Formula  Case  Method  Remark  Result
reaction Al(CH3)3* → Al(CH3)2* + CH3* on Al-terminated θ-CuAl2(001) precovered with 2.2 dmap per nm²  1.83 nm² cell, dmap: 1-dimethylamino-2-propoxide  rev-vdW-DF2  the surface itself rearranges; the layer rearranges into a higher form than its reference, and a lower one may exist; getting through the layer probably has a higher barrier  d_TS(Al-C), breaking bond 2.52 Å; magnitude of the TS imaginary frequency with the slab atoms held fixed 110 cm⁻¹; net atomic Bader charges summed over the adsorbate in the transition state -0.87 e; ZPE(TS) − ZPE(reactant state) -0.04 eV
the reaction Al(CH3)2BrCl* → Al(CH3)BrCl* + CH3* on Al-terminated γ-TiAl(110)  -  rev-vdW-DF2  a lower path, on which other bonds change too, may exist  d_TS(Al-C), breaking bond 3.65 Å; magnitude of the TS imaginary frequency with the slab atoms held fixed 28 cm⁻¹; net atomic Bader charges summed over the adsorbate in the transition state -0.79 e; ZPE(TS) − ZPE(reactant state) -0.01 eV
reaction Al(C2H5)2(acac)* → Al(C2H5)(acac)* + C2H5* on Al/Rh-terminated RhAl(110)  acac: acetylacetonate  rev-vdW-DF2  DFT didn't follow the whole path  d_TS(Al-C), breaking bond 2.12 Å; magnitude of the TS imaginary frequency with the slab atoms held fixed 52 cm⁻¹; net atomic Bader charges summed over the adsorbate in the transition state -1.02 e; ZPE(TS) − ZPE(reactant state) 0.02 eV
the reaction Al(CH3CH(CH2)CH3)3F* + TiF3* → Al(CH3CH(CH2)CH3)2F* + Ti(CH3CH(CH2)CH3)F3* on Al-terminated Al3Ti(110)  -  rev-vdW-DF2  the barrier may be too low, as DFT didn't follow the whole path  d_TS(Al-C), breaking bond 2.32 Å; d_TS(C-Ti), forming bond 2.37 Å; magnitude of the TS imaginary frequency with the slab atoms held fixed 340 cm⁻¹; net atomic Bader charges summed over the adsorbate in the transition state -2.03 e; ZPE(TS) − ZPE(reactant state) 0.01 eV
reaction Al(N(CH3)2)2(Cp)* → Al(N(CH3)2)2* + (Cp)* on Al-terminated Al3Ta(110)  -  rev-vdW-DF2  the barrier may be too low, as DFT didn't follow the whole path  d_TS(Al-C), breaking bond 3.06 Å; magnitude of the TS imaginary frequency with the slab atoms held fixed 63 cm⁻¹; net atomic Bader charges summed over the adsorbate in the transition state -1.46 e; ZPE(TS) − ZPE(reactant state) -0.05 eV
reaction Al(N(CH3)2)(Cp)* → Al(N(CH3)2)* + (Cp)* on Al-terminated RuAl(100)  -  rev-vdW-DF2  -  d_TS(Al-C), breaking bond 2.51 Å; magnitude of the TS imaginary frequency with the slab atoms held fixed 57 cm⁻¹; net atomic Bader charges summed over the adsorbate in the transition state -0.85 e; ZPE(TS) − ZPE(reactant state) -0.05 eV
reaction Al(C2H5)(EtCp)* → Al(C2H5)* + (EtCp)* on Al/Co-terminated CoAl(110)  -  rev-vdW-DF2  the saddle has no imaginary mode on a rigid slab  d_TS(Al-C), breaking bond 3.11 Å; net atomic Bader charges summed over the adsorbate in the transition state -0.10 e; ZPE(TS) − ZPE(reactant state) 0.00 eV
reaction Al(C2H5)3* → Al(C2H5)2* + C2H5* on Al/Ni-terminated NiAl(110) precovered with 5.3 C2H5 per nm²  surface cell area 0.94 nm²  rev-vdW-DF2  counts from the reactant's rearranged layer; the top may be too high, as its layer is in a higher form than the reactant's  d_TS(Al-C), breaking bond 2.61 Å; magnitude of the TS imaginary frequency with the slab atoms held fixed 88 cm⁻¹; net atomic Bader charges summed over the adsorbate in the transition state -0.12 e; ZPE(TS) − ZPE(reactant state) 0.05 eV